First-principles data

When Ti2Ir2In (space group P4/mbm) is calculated with MACE-MPA-0 (machine-learned potential), the bulk modulus K is 157 GPa. We ran rVV10 on He (space group P63/mmc) (at 1.5 GPa) and found that its bulk modulus K is 9 GPa. We ran MACE-MPA-0 (machine-learned potential) on Co1 Mg3 O4 (space group Cmmm) and found that its bulk modulus K is 144 GPa. We ran PET-MAD-S 1.6 (machine-learned potential) on Ge2 Hf1 Si2 Ta3 (space group Pm) and found that its bulk modulus K is 174 GPa.